Computed values

* monoclinic S4 Ti1 Zr1 (space group C2/m): rVV10 volume 21.4 Å³ per atom